Calculated properties

Bi2GeO5 in Cm, monoclinic, N_O (site 3 of 4), 1 out of 20 by AM05 → net spin magnetic moment per cell 1 Bohr magnetons, maximum local spin moment 0.374 Bohr magnetons